First-principles data

formula	space group	system	functional	remark	result
tungsten	#229	atomic F_ads on the (110) face, unreconstructed vicinal (5 4 -1) surface, steps along [1-11], terrace width 11.6 Å, one F per 8.2 Å of step length, F at a step site, bound to 2 step-edge W	PBEsol	not checked against measurements	ΔE vs. lowest-energy terrace site -0.88 eV
wurtzite AlN	P63mc	Hf on Al's site next to Si on Al's site, charge +1, spin 1/2, about C1 symmetry, nucleus: Si with 4 N at 1.73 to 1.78 Å, part of the defect, 3.25 Å from the atom with the most spin	r2SCAN on HSE06 geometries	sensitive to the k-mesh; the isotropic part lacks core polarization	isotropic hyperfine constant a(²⁹Si) -87.1 MHz; ²⁹Si anisotropic hyperfine parameter b (with A∥ = a + 2b) -3.10 MHz
a shorted capacitor of wurtzite AlN (0001) between Ru(0001) electrodes	-	16 cation planes thick, hcp Ru strained to fit the film, abrupt single-domain model	TASK on r2SCAN+rVV10 geometries	not checked against measurements; sensitive to the k-mesh	out-of-plane E-field in the film (negative if depolarizing) 0.3 MV/cm
initially bare β-Si3N4(10-10), then modified (2 N replaced by 3 O: 6.0 per nm²)	-	recoil ejection of SiO from the surface, kick along the outward normal to the group SiO as a whole with ligands that it shared with its neighbours, which has 3 Si-O and 1 O-Si bonds to the surface and whose Si lies 2.42 Å below the highest atom, 1.32 nm² cell at 0 K, one trajectory after a recoil of 29.02 eV	r2SCAN molecular dynamics	-	restoring force on SiO at 4.86 fs 8.52 eV/Å; restoring force on SiO at 9.9 fs 8.38 eV/Å; restoring force on SiO at 14.97 fs 7.88 eV/Å; restoring force on SiO at 21.01 fs 7.85 eV/Å; restoring force on SiO at 28.79 fs 7.59 eV/Å; restoring force on SiO at 37.04 fs 6.37 eV/Å
reaction CH3C(C)CH* → CH3CC* + CH* on Al/Cu-terminated θ-CuAl2(101)	-	-	RPBE//rev-vdW-DF2	-	activation barrier relative to the adsorbed reactant 1.65 eV
InP(110)-supported Mg_6 cluster (bare support)	-	best structure from the search, no reaction with the substrate	PBEsol	the same calculation in r2SCAN+rVV10 missed its lab check; a larger cell may hold a lower, longer shape; the flat form isn't level	energy per atom relative to the bulk metal 0.04 eV; Eb = (E_slab + n E_atom − E_cluster/slab)/n 1.68 eV; splitting energy into 3-atom + 3-atom adsorbed clusters -0.06 eV
wurtzite GaN with Mg on 12.5% of the cation sites and Sn on 12.5% of the cation sites	-	stress-free, one quasi-random Ga36Mg6Sn6N48 cell, uniform polarization reversal through the layered hexagonal structure	r2SCAN+rVV10	this method missed its lab check; real films switch at far lower fields	theoretical intrinsic coercivity from the steepest slope of the polarization-reversal path, forward 32.8 MV/cm; homogeneous-switching coercive field from the path's steepest slope, backward 32.9 MV/cm
hydroxylated (101) face of α-cristobalite SiO2 with 4.9 OH nm⁻² present as single silanols	-	band of the Si-O stretch of O bonded to Hf and Si (mixed with the Hf-O stretch of O bonded to Hf and Si; one mode per cell) at the reacting site before the step O-Hf(C5H5)2Cl* + H2O → O-Hf(C5H5)2(OH)* + HCl (earlier: HfCp2Cl2 binds at O-H and loses Cl as HCl), A_cell = 1.6 nm²	rev-vdW-DF2	such values missed their lab check in r2SCAN+rVV10	ν̃_harm 1012 cm⁻¹
nickel monoaluminide	#221	randomly distributed substitutional V on Al sites, defect site fraction 2.8/100 overall, 6% on Al sites, FM initial guess, static ions, mean over x, y and z	PBEsol + Kubo-Greenwood	-	single-spin-channel residual resistivity ρ0 (spin parallel to the initial magnetisation) 81 μΩ cm; single-spin-channel residual resistivity ρ0 (spin antiparallel to the initial magnetisation) 72 μΩ cm
YAl3N4	#8	Re-for-Al substitution (Re_Al), ordered-alloy cell, site 2a, N coordination number 4, mean interatomic distance to these N atoms 1.96 Å	HSE06	a charge may not be stable	emission linewidth at room temperature for hole capture by the +1 charge state 0.66 eV
Li-Hf co-doped h-BN-like AlN (8.33% Li, 16.7% Hf of cation sites), constrained to be planar	-	zero external stress, random alloy modelled by one Al36Hf8Li4N48 SQS	HSE06 on r2SCAN+rVV10 geometries	not checked against measurements	VBM position with the wurtzite VBM as zero, anion-aligned 0.25 eV; conduction-band offset relative to the wurtzite phase, aligned at the anions 0.18 eV
single Cs atom on free-standing monolayer 1H-MoTe2 with a single Mo vacancy	-	-	rev-vdW-DF2 on r2SCAN+rVV10 geometries	the same calculation in r2SCAN+rVV10 missed its lab check	adsorption energy at the most stable site, relative to the isolated atom (positive = bound) 2.34 eV; energy of the transition state for crossing the sheet, with the free atom as zero 1.67 eV; energy of the most strongly bound site measured from the adatom state on the pristine sheet -0.95 eV; ETS for penetration vs. adatom on the pristine sheet 3.07 eV